{"compound": "low-cristobalite SiO2 (101) facet terminated by single silanols at 4.9/nm²", "system": "C atom (in C4H12NO3Si; bonded to 3 H and C; one of 3 alike) of the adsorbed product of the step O-SiH2(NHtBu)* + O3 → O-SiH(NHtBu)(OOOH)* (earlier: SiH2(NHtBu)2 binds at O-H and loses NHtBu as tBuNH2), θ = 0.61 nm⁻²", "method": "PBEsol ΔSCF on r²SCAN+rVV10 geometries", "remark": "its lab check passed, but had no case like this; the product may have lower forms", "core-level C 1s binding energy (from the vacuum level of the adsorbate-free surface, calibrated to one measured line) [eV]": 290.22}